Computed values

calcium tellurite [Pca2$_{1}$] | r2SCAN+rVV10 | formation energy per atom: -2.13 eV/atom [experiment: CaTeO3 (phase not stated): formation enthalpy = -1123 kJ/mol]
Fe$_{10}$KGe$_{4}$As [P4/m] | r²SCAN | shear modulus G: 40 GPa | tensile modulus: 105 GPa
Al$_{3}$Pd [Cmcm] | PBEsol | formation energy per atom: -0.48 eV/atom
Ti7O13 [C2/m] | r²SCAN | formation energy per atom: -3.26 eV/atom [experiment: Ti7O13 (P-1): formation enthalpy = -6178 kJ/mol (298 K)]